Formula  Space group  Case  Theory  Result
tetragonal ordered In0.25Ga0.5Al0.25Sb  P-42m  -  DD-RSH-CAM with spin-orbit coupling  calculated bandgap energy 0.7 eV
rhombohedral Cu3VTeS3  R3m  temperature: 300, grain: 50  Boltzmann equation in PET-MAD, on a structure that the potential relaxed and DFT didn't  direction-averaged lattice thermal conductivity at 300 K from the phonon BTE with a machine-learning interatomic potential 7.26 W/mK; largest principal value of the lattice thermal conductivity tensor at 300 K (machine learning interatomic potential, phonon BTE) 7.31 W/mK; min. principal κ_L (300 K, BTE, MLIP) 7.24 W/mK; anisotropy factor κ_lat(max)/κ_lat(min) at T = 300 K from the BTE with MLIP force constants 1.01; isotopically pure mean κ_L at 300 K (MLIP, BTE) 7.45 W/mK; phonon ⟨Γ/ω⟩ at 300 K (MLIP, BTE) 1.72 %
tetragonal CdSi7P2  I-4m2  -  r2SCAN  total magnetic moment per atom 0.0 μB per atom
La2GaAlO6  R-3  -  HSE06  calculated direct band gap 5.84 eV; calculated energy gap including spin-orbit interaction 5.75 eV
tetragonal Cs4CaP  P4/nmm  -  r2SCAN  bulk modulus K 4 GPa
tetragonal Sr3NdGe4O12  P4/mmm  -  r2SCAN+rVV10  bulk modulus K 193 GPa
hexagonal LaGaC3  P6/mmm  -  r2SCAN  shear modulus of elasticity 81 GPa; Young modulus 201 GPa
monoclinic Ca4NdO5  C2/m  -  r2SCAN  shear modulus of elasticity 79 GPa; Young modulus 195 GPa